Simulation summary

## aqueous species Co(H2O)6³⁺, octahedrally coordinated, singlet spin state
ωB97M-V/SMD//B3LYP-D4 with no outer waters results
smallest Co–O(water) Wiberg bond index (WBI): 0.36
max. WBI(Co–OH2): 0.37